{"formula": "a-SiO2 (4.1 F/nm²)", "case": "etch step (*O)SiF3 + CH3F(g) → *OCH3 + SiF4(g) (CH3F breaking the last Si-O back bond; once the site has reacted with 2 HF), initial d(Si-F) = 1.56, 1.57, 1.57 Å and d(Si-O) = 1.60 Å at the reacting Si, 1.60 Å bond broken, cell area 1.45 nm²", "xc": "rev-vdW-DF2//r2SCAN+rVV10", "remark": "not checked against measurements; one patch of a glass that a learned potential made; one site of one small amorphous model; the surface is metastable, as it has a lower form", "adsorption energy of the pre-reaction complex (negative if exothermic) [eV]": -0.35, "overall reaction energy (isolated reactants to isolated products) [eV]": -0.13, "relative energy of the adsorbed product state (separated reactants = 0) [eV]": -0.03, "desorption energy E_des of the volatile product [eV]": -0.10}